amorphous In-Ga-O with In:Ga = 1:5, O atom (bonded to 1 In and 2 Ga; 3.11 Å from the defect) at an O vacancy holding one H (charge -1; as H on metal; the missing O was bonded to 1 In and 2 Ga; nearest metals Ga at 1.6 Å, Ga at 2.0 Å, In at 2.2 Å, Ga at 3.3 Å and Ga at 3.3 Å) / DFT (r2SCAN) (remark: such values missed their lab check; a learned potential made the glass; metals trap two of the electrons, and in HSE06 such forms are almost never as stable as charge +1) / quadrupole coupling C_Q of ¹⁷O: -5.34 MHz / field-gradient asymmetry η: 0.89
amorphous In-Ga oxide (In:Ga = 2:1), O atom (bonded to 2 In and 1 Ga; 3.87 Å from the defect) (the lower in coupling of 2 such) at interstitial H (charge +1; as a hydroxyl; nearest metals In at 2.5 Å, In at 2.6 Å, In at 2.7 Å, In at 2.7 Å and Ga at 3.2 Å) / LAK on r2SCAN geometries (remark: such values missed their lab check; a learned potential made the glass; the sign means little, as η is near 1) / quadrupole coupling C_Q of ¹⁷O: -4.08 MHz
a-InGaZnO₄ cooled at a rate of 3 × 10¹² K/s, O atom (bonded to 1 In, 1 Ga and 2 Zn; to 2 In, 1 Ga and 1 Zn without the defect; 2.62 Å from the defect) at an O vacancy holding two H (charge 0; as two H on metals; the missing O was bonded to 2 In and 2 Zn; nearest metals In at 2.0 Å, Zn at 2.0 Å, Zn at 2.2 Å, In at 2.7 Å and Ga at 3.3 Å) / HSE06 on r2SCAN geometries (remark: such values missed their lab check; a learned potential made the glass) / quadrupole coupling C_Q of ¹⁷O: 3.93 MHz
amorphous phase of In-Ga-Zn-O with 1:4:1 cation stoichiometry, O atom (bonded to 2 Ga and 1 Zn at 1.82 to 1.93 Å), pristine structure from quench run 8 / HSE06 on r2SCAN geometries (remark: such values missed their lab check; a learned potential made the glass) / quadrupole coupling C_Q of ¹⁷O: 4.41 MHz
amorphous phase of In-Ga-Zn-O with 3:2:1 cation stoichiometry, O atom (bonded to 4 In; 3.08 Å from the defect) at an O vacancy holding one H (charge -1; as H on metal; the missing O was bonded to 2 In and 1 Ga; nearest metals In at 1.9 Å, In at 2.1 Å, Ga at 2.4 Å, Ga at 3.3 Å and Ga at 3.4 Å) / DFT (r2SCAN) (remark: such values missed their lab check; a learned potential made the glass; it may ionize in a larger cell; metals trap two of the electrons, and in HSE06 such forms are almost never as stable as charge +1; the sign means little, as η is near 1) / quadrupole coupling C_Q of ¹⁷O: 1.37 MHz / field-gradient asymmetry η: 0.97
amorphous Ga-Zn oxide (Ga:Zn = 1:2), O atom (bonded to 4 Zn; 2.83 Å from the defect) at an O vacancy holding one H (charge -1; as H on metal; the missing O was bonded to 1 Ga and 3 Zn; nearest metals Zn at 1.8 Å, Zn at 1.9 Å, Ga at 2.3 Å, Zn at 2.4 Å and Zn at 3.3 Å) / HSE06 on r2SCAN geometries (remark: such values missed their lab check; a learned potential made the glass; metals trap two of the electrons, and in HSE06 such forms are almost never as stable as charge +1; includes a lasting rearrangement of the glass) / quadrupole coupling C_Q of ¹⁷O: -1.62 MHz
amorphous In-Zn-O with In:Zn = 1:2, O atom (bonded to 1 In and 2 Zn; to 2 In and 2 Zn without the defect; 1.74 Å from the defect) at interstitial H (charge -1; as a hydroxyl; nearest metals Zn at 2.3 Å, Zn at 2.4 Å, In at 2.8 Å, Zn at 3.0 Å and In at 3.0 Å) / HSE06 on r2SCAN geometries (remark: such values missed their lab check; a learned potential made the glass; it may ionize in a larger cell; metals trap two of the electrons, and in HSE06 such forms are almost never as stable as charge +1) / quadrupole coupling C_Q of ¹⁷O: -1.55 MHz
amorphous phase of In-Ga-Zn-O with 1:3:6 cation stoichiometry, O atom (bonded to 4 Zn at 1.93 to 2.07 Å), pristine structure from quench run 8 / HSE06 on r2SCAN geometries (remark: such values missed their lab check; a learned potential made the glass) / quadrupole coupling C_Q of ¹⁷O: 0.98 MHz